Task: estimate the DD-PBE0 result for N on O's site in amorphous In-Ga-Zn oxide (In:Ga:Zn = 3:1:1) (at an O site originally bonded to In at 2.10 Å, In at 2.18 Å, In at 2.23 Å, In at 2.40 Å) (remark: a learned potential made the glass; not checked against measurements, and a related check on crystals missed; a single hole may be bound too weakly; one site in one model).
Answer: effective two-electron correlation energy (U_eff) 0.19 eV

Task: estimate the HSE06 (relaxed in HSE06) result for self-localized holes in the peroxide configuration (q = +2) in an amorphous Ga-Zn-O network with 2 Ga to every 1 Zn (in a few-Å radius around an O site at the VB edge, original nearest neighbors Zn 1.86 Å, Zn 1.87 Å, Zn 1.90 Å) (remark: a learned potential made the glass; not checked against measurements, and a related check on crystals missed; one site in one model).
Answer: effective two-electron correlation energy (U_eff) -0.20 eV

Task: estimate the HSE06 result for a-In-Zn-O (In:Zn = 1:5) containing an O_i defect (at a site where it rests at charge 0 as a peroxide ion, with O bonded to In at 2.19 Å, Zn at 2.32 Å, and O bonded to Zn at 1.99 Å, Zn at 2.02 Å, In at 2.34 Å) (remark: a learned potential made the glass; not checked against measurements, and a related check on crystals missed; a single hole may be bound too weakly; one site in one model; includes a lasting rearrangement of the glass).
Answer: effective two-electron correlation energy (U_eff) -0.07 eV

Q: What does HISS give for an O vacancy near the interface of amorphous HfO2 on amorphous InGaZn4O7 (2.0 Å into the amorphous InGaZn4O7 from interface 2, at a site bonded to 1 Ga + 1 In + 2 Zn) (remark: one site in one model; the defect moves or rebonds away from this site; includes a wider rearrangement of the stack; not converged with the cell's size; a lower structure may be missing; the same calculation in HSE06 missed its lab check)?
A: The Hubbard U of the defect level, U_eff, with q = +1 as the middle charge state is -2.12 eV.

Q: What does HISS give for a-In-Zn-O (In:Zn = 5:1) containing an O_i defect (where at net charge 0 the defect is a peroxide dumbbell, its two O ends bound to In at 2.12/2.19 Å and 2.18/2.42 Å respectively) (remark: a learned potential made the glass; not checked against measurements, and a related check on crystals missed; a single hole may be bound too weakly; one site in one model)?
A: The effective two-electron correlation energy (U_eff) is -1.40 eV.

Task: estimate the HSE06 result for an N vacancy near the interface of Al2O3 on GaN(0001) (0.9 Å into the GaN from interface 2, the N face, (000-1), of GaN against Al2O3, at a site bonded to 1 Al + 3 Ga) (remark: one site in one model; not converged with the cell's size; this method missed its lab check).
Answer: Hubbard U of the defect level, U_eff, with q = +2 as the middle charge state -0.09 eV

Q: What does HSE06 give for dangling bond on a silicon atom with two Si and one O nearest neighbors, in the vicinity of the interface of the Si(001)/SiO2/Hf0.5Zr0.5O2 stack (0.5 Å from the bottom SiO2/Si(001) interface (interface 4), on the Si side) (remark: one site in one model; this method failed its lab check)?
A: The Hubbard U of the defect level, U_eff, with q = 0 as the middle charge state is 0.85 eV.

Task: estimate the HISS result for V_O near the a-Al2O3/a-SiO2 interface (z = 2.1 Å into a-Al2O3 (z = 0 at interface 1), bonding neighbors: 3 Al) (remark: one site in one model; an unsure charge correction; a lower structure may be missing; the same calculation in HSE06 missed its lab check).
Answer: Hubbard U of the defect level, U_eff, with q = +1 as the middle charge state -0.93 eV

Task: estimate the HSE06 (relaxed in HSE06) result for N on O's site in amorphous In-Ga-Zn oxide (In:Ga:Zn = 2:3:1) (at an O site originally bonded to Ga at 1.81 Å, Ga at 1.87 Å, In at 2.25 Å) (remark: a learned potential made the glass; not checked against measurements, and a related check on crystals missed; one site in one model).
Answer: effective two-electron correlation energy (U_eff) -0.47 eV

Q: What does HSE06 give for an O vacancy near the interface of amorphous Al2O3 on amorphous InGaZnO4 (1.4 Å into the amorphous Al2O3 from interface 2, at a site bonded to 3 Al) (remark: one site in one model; a nearby site is lower; a lower state of another sort isn't counted; not converged with the cell's size; a lower structure may be missing; this method missed its lab check)?
A: The Hubbard U of the defect level, U_eff, with q = +1 as the middle charge state is -1.90 eV.

Q: What does HSE06 give for a Ge vacancy near the pseudomorphic Si0.75Ge0.25/Si(001) interface (d_int = 4.9 Å in Si0.75Ge0.25 (interface #1), 1NN shell: 1 Ge, 3 Si) (remark: one site in one model; this method missed its lab check)?
A: The Hubbard U of the defect level, U_eff, with q = +1 as the middle charge state is 0.06 eV, the Hubbard U of the defect level, U_eff, with q = 0 as the middle charge state is 0.67 eV and the Hubbard U of the defect level, U_eff, with q = -1 as the middle charge state is 0.21 eV.

Task: estimate the HSE06 result for a Si_3≡Si• defect near the interface of the La-doped HfO2/SiO2/Si(001) stack (0.7 Å from the bottom SiO2/Si(001) interface (interface 4), on the Si side) (remark: one site in one model; this method failed its lab check).
Answer: Hubbard U of the defect level, U_eff, with q = 0 as the middle charge state 0.90 eV